First-principles data

Formula, System, Functional, Remark, Largest free energy barrier at 25 °C measured from the reactants or any preceding minimum [kJ/mol], log10 of the per-bond transition state theory rate in s⁻¹ at 25 °C in pure H2O
the aqueous cleavage of the Si-C bond of SiF3-CH3 (a cluster model of a low-k organosilicate) by water, "no further explicit waters, etchant at 1 mol/L, direct path with no adduct", ωB97M-V/C-PCM//B3LYP-D4, this method missed its lab check, 195.4, -21.4
the aqueous cleavage of the Si-N bond of Si(OSiH3)(NH2)2-NHSiH3 (a cluster model of silicon oxynitride) by water, "3 further explicit waters, in pure water, associative path", PBE0-D3(BJ)/SMD//B3LYP-D4, this method missed its lab check; ωB97M-V's Si-N barriers are far below those from measured etch rates, 74.7, -0.3